DFT results

* Ru(hfac)2(CO)2 adsorbed on Ru(0001), hfac: hexafluoroacetylacetonate: optB88-vdW//rev-vdW-DF2 (remark: the same calculation in rev-vdW-DF2 missed its lab check on binding energies) free energy of adsorption with harmonic vibrational contributions at 200 °C and 10 Pa -1.89 eV, free energy of adsorption with harmonic vibrational contributions at 300 °C and 10 Pa -1.53 eV, free energy of adsorption with harmonic vibrational contributions at 400 °C and 10 Pa -1.19 eV
* cubic tantalum carbide [Fm-3m, #225], V_Ta–O complex, O next to 5 Ta, host C displaced off the lattice sites, including the vacancy's formation, O taken from O2 gas, removed Ta referred to the pure element: RPBE on rescaled r2SCAN geometries (remark: not checked against measurements) solution energy E$_{sol}$ excluding zero-point energy 2.81 eV, heat of solution with the ZPE correction calculated in r2SCAN 2.82 eV